Simulation summary

Sr3Fe2O5 (Immm), (001) surface, ending in O over Sr; r2SCAN+U; surface energy σ 0.74 J/m2
Sr5Bi2O2 (P4/mmm), (102) face, terminated by a half layer of Sr over Sr and Sr; r2SCAN+rVV10; surface energy σ 0.79 J/m2
Y6Bi5Se (C2/m), (010) face, terminated by Y2Bi2 over Y2BiSe; r2SCAN+rVV10; surface energy σ 1.18 J/m2
clinopyroxene zinc metasilicate, (110) face, terminated by O over Zn; r2SCAN; surface energy σ 0.95 J/m2
ZnO (P63mc), (21-30) surface, ending in ZnO (out of Zn3O3) over Zn2O2 (out of Zn3O3) and Zn2O2; r2SCAN; surface energy σ 1.27 J/m2
Ti3V2O9 (C2/c), (100) face, terminated by O over Ti; r2SCAN+U; surface energy σ 1.08 J/m2
CrTa2Se6 (C2/m), (20-1) face, terminated by 3 Se over CrTa2; r2SCAN+rVV10; surface energy σ 0.17 J/m2
B20 RhSi (P213), (100) surface, ending in RhSi over RhSi; r2SCAN; surface energy σ 1.52 J/m2
divanadium phosphide (Pnma), (001) face, terminated by V over P; r2SCAN; surface energy σ 2.32 J/m2
TbGa (Cmcm), (110) face, terminated by Tb over Ga; r2SCAN; surface energy σ 1.54 J/m2
CuCrZrS4 (Imma), (110) face, terminated by a half layer of Cu over S; r2SCAN; surface energy σ 0.64 J/m2
BiRuO4 (C2/c), (11-1) face, terminated by O over a half layer of Bi and O; r2SCAN; surface energy σ 0.79 J/m2
MAX-phase V2GaC, (10-10) face, terminated by V2Ga over 2 C; r2SCAN; surface energy σ 3.11 J/m2
LaCr4Al8 (I4/mmm), (110) face, terminated by a half layer of LaCr2 over 2 Al; r2SCAN; surface energy σ 1.77 J/m2
CaW2O6 (Pmn21), (100) face, terminated by a half layer of CaO2 over 2 O; r2SCAN; surface energy σ 1.30 J/m2
HfSe2S (P21/m), (100) face, terminated by Se over S; r2SCAN+rVV10; surface energy σ 0.34 J/m2
Cs2TaCl6 (Fm-3m), (331) face, terminated by 2 Cl over CsCl; r2SCAN+rVV10; surface energy σ 0.20 J/m2
Mg2VRh5B2 (P4/mbm), (110) face, terminated by a half layer of V over MgRh2; r2SCAN; surface energy σ 2.25 J/m2
Y4AuTe3 (Cmmm), (201) surface, ending in Y over Y2AuTe3; r2SCAN+rVV10; surface energy σ 0.72 J/m2
Heusler Rh2MnGe (Fm-3m), (111) face, terminated by a half layer of Mn over Rh; r2SCAN; surface energy σ 1.81 J/m2
CuC2NH2Br (P-1), (1-10) surface, ending in H over H; r2SCAN+rVV10; surface energy σ 0.21 J/m2
β-ReCl4 (P2/c), (010) surface, ending in 2 Cl over 2 Cl; r2SCAN+rVV10; surface energy σ 0.15 J/m2
Ti6Ga2O (Fm-3m), (111) face, terminated by a half layer of O over Ti3Ga; r2SCAN; surface energy σ 1.89 J/m2
C3H4KN7O (P21), (001) face, terminated by H over HNO; r2SCAN+rVV10; surface energy σ 0.44 J/m2
Al2Ge2O7 (P21/c), (010) face, terminated by 2 O over Al; r2SCAN; surface energy σ 1.20 J/m2
BiRhS (P213), (110) face, terminated by S over Rh; r2SCAN; surface energy σ 1.05 J/m2
ScNiCuSi2 (I-4m2), (001) surface, ending in half a plane of Sc over Si; r2SCAN; surface energy σ 2.11 J/m2
Ru2Al3 (I4/mmm), (101) surface, ending in Ru over Al; r2SCAN; surface energy σ 2.71 J/m2
Nb3Sb (Pm-3n), (100) surface, ending in half a plane of Nb over Nb2Sb; r2SCAN; surface energy σ 2.16 J/m2
YAl2 (Fd-3m), (110) surface, ending in half a plane of Al over YAl; r2SCAN; surface energy σ 1.42 J/m2
RbMnP2O7 (P21/c), (001) face, terminated by a half layer of O over O, Rb, P, PO, O, Mn2O6, O, PO, P, Rb, O and 2 O; r2SCAN+U; surface energy σ 0.33 J/m2
Ti6N (P-31m), (10-10) face, terminated by 2 Ti over Ti2N; r2SCAN; surface energy σ 1.98 J/m2